First-principles data

Calculations on Si with LDA yield a computed VBM–CBM gap of 0.4 eV. Experiment gives it a band gap of 1.12 eV (cubic, 298 K). Calculations on AlInO3 (R3m) (biaxially strained by -2.4% in the (0001) plane) with PBEsol yield a lattice strain Δd/d_0 of the (0001) planes of 1.919 %. With PBEsol, we obtain for CuRhRuNb (P4mm) a DOS near E_F (about ±0.2 eV) of 0.420 states/eV per atom, an average electron speed at the Fermi level of 4.099 10⁵ m/s, a shear modulus (VRH average) of 89.77 GPa, a polycrystalline Young's modulus (Hill) of 240.0 GPa, an elastic modulus C11 of 321.1 GPa and an elastic modulus C12 of 241.5 GPa. Calculations on HfNbN (P3m1) (on the lattice of HfMoN) with PBEsol yield a nearest-neighbor distance averaged over all atoms of 2.165 angstrom and a Nb-site bond length averaged over the 3 nearest neighbours of 2.158 angstrom. Calculations on wurtzite MgTe with PET-OMAD-S (machine-learned potential) (remark: without LO-TO splitting) yield a highest phonon wavenumber at q = 0 (without LO–TO splitting) of 259 1/cm. Calculations on defect chalcopyrite CdGa2Se4 (I-4) with PET-OMAD-S (machine-learned potential) yield a shear modulus (VRH average) of 19.88 GPa, a polycrystalline Young's modulus (Hill) of 50.27 GPa, an elastic modulus C11 of 52.19 GPa, an elastic modulus C12 of 22.49 GPa, an elastic modulus C13 of 29.56 GPa and an elastic modulus C33 of 53.08 GPa. With PW91, we obtain for CdTe (biaxially strained by +0.5% in the (001) plane) a computed VBM–CBM gap of 0.7 eV. In the lab, unstrained CdTe (zinc blende, F-43m) shows a band gap of 1.5 eV. With rSCAN, we obtain for zinc-blende ZnS (F-43m) (at 7.5 GPa) a computed VBM–CBM gap of 3.1 eV. In experiments on ZnS (β, F-43m) at ambient pressure, the band gap is 3.6 eV (0 K).